First-principles data

At the VASP (PBEsol), unrelaxed level, RuAl with 1.5% Au substituted for Ru shows an APB energy on the glide plane of 1049 mJ/m², a cross-slip plane antiphase boundary energy of 1361 mJ/m² and a relative lattice constant change Δa/a due to the solute of 0.112 %.